DFT results

crystal  system  theory  remark  result
gas-phase dissociative ionization e⁻ + ZnMe2(NH3) → ZnMe2⁺ + NH3 + 2 e⁻  -  r²SCAN-D4//ωB97X-D3(BJ)  not checked against measurements  E$_{th}$ (thermochemical, 0 K) 9.03 eV
amorphous indium zinc oxide with an atomic In:Zn ratio of 1:5  Zn atom (with a share of the trapped electrons; neighbours O at 1.90 and 2.08 Å; nearest metal Zn at 2.73 Å; 2.59 Å from the defect) at an O vacancy holding one H (charge -1; as H on metal; the missing O was bonded to 4 Zn; nearest metals Zn at 1.8 Å, Zn at 1.9 Å, Zn at 2.4 Å, Zn at 2.6 Å and Zn at 3.2 Å)  DFT-r2SCAN  such values missed their lab check; a learned potential made the glass; it may ionize in a larger cell; metals trap two of the electrons, and in HSE06 such forms are almost never as stable as charge +1; the sign means little, as η is near 1  ⁶⁷Zn quadrupole coupling constant (C_Q) 36.0 MHz; electric-field-gradient (EFG) asymmetry η 0.84
Si(100)-(2×1) with one OH and one H on each dimer, all OH on the same side of the dimer row  etch step (*Si)2(*SiH)Si(OH) + HBr(g) → (*Si)2(*SiH)SiBr + H2O(g) (HBr replacing OH), 1.18 nm² cell  ωB97M-V//r²SCAN+rVV10 with a CCSD(T) cluster correction  r2SCAN+rVV10 missed its lab check on barriers; a higher saddle may lie on the way; the saddle covers only a later part of the step; the saddle covers only part of the step  reverse barrier height referenced to the adsorbed products 0.78 eV
gas-phase ligand-exchange reaction TiF$_4$ + SiH$_2$Cl$_2$ → TiHF$_3$ + SiHCl$_2$F  -  ωB97X-D3(BJ)  -  length of the newly formed Ti–H bond in the first product 1.67 Å; Ti–H Mayer bond order in the first product (new bond) 0.97; Ti Hirshfeld charge (first product) 0.75 e; r(Si–F) for the bond formed in the second product 1.59 Å; Mayer bond order (MBO) of the newly formed Si–F bond in the second product 1.15; Hirshfeld atomic charge of Si in the second reaction product 0.43 e